* Cs2Cu2HfTe4 (No. 21): r²SCAN+rVV10 effective mass of electrons 0.54 m_e
* Ra2SrTeO6 (No. 225): r2SCAN meta-GGA effective mass of electrons 0.39 m_e
* Fe3Sb4O6F6 (R3m): r²SCAN+U effective mass of electrons 0.61 m_e
* PuSeF (No. 11): r2SCAN meta-GGA effective mass of electrons 6.30 m_e
* Cs2RbTlF4 (P2/m): r2SCAN meta-GGA effective mass of electrons 0.66 m_e
* Eu2(CO3)3 (C2): r2SCAN meta-GGA effective mass of electrons 37.00 m_e
* C16H20ClNO2 (No. 2): r²SCAN+rVV10 effective mass of electrons 7.40 m_e
* Cs5Cu3I2Cl6 (No. 63): r²SCAN+rVV10 effective mass of electrons 0.41 m_e
* K2LiNp2S6 (C2/m): r²SCAN+rVV10 effective mass of electrons 4.10 m_e
* Rb3AgPu2S6 (No. 12): r²SCAN+rVV10 effective mass of electrons 19.00 m_e
* BaLu2CoO5 (No. 62): r²SCAN+U effective mass of electrons 7.40 m_e
* RbK3Na2Cl6 (No. 12): r²SCAN+rVV10 effective mass of electrons 0.44 m_e
* ZnMnFe4O8 (F-43m): r²SCAN+U effective mass of electrons 1.60 m_e
* Cs3Bi2Cl9 (No. 164): r²SCAN+rVV10 effective mass of electrons 0.65 m_e
* Cu2BeSnS4 (I-42m): r2SCAN meta-GGA effective mass of electrons 0.21 m_e
* NaIrCl4 (No. 12): r²SCAN+rVV10 effective mass of electrons 1.50 m_e
* C4H3N5 (No. 14): r²SCAN+rVV10 effective mass of electrons 6.40 m_e
* ordered spinel LiFe5O8: r²SCAN+U effective mass of electrons 3.00 m_e
* K2PdICl3 (No. 38): r²SCAN+rVV10 effective mass of electrons 0.72 m_e
* LaCuSnSeS2 (Cmcm): r2SCAN meta-GGA effective mass of electrons 0.96 m_e
* Ag4HgGe2S7 (No. 9): r2SCAN meta-GGA effective mass of electrons 0.18 m_e
* BaZnBe2(BO3)2F2 (No. 147): r2SCAN meta-GGA effective mass of electrons 0.62 m_e
* NaLi2YCl6 (R3): r2SCAN meta-GGA effective mass of electrons 5.10 m_e
* CrSn2V3(PO4)6 (No. 1): r²SCAN+U effective mass of electrons 46.00 m_e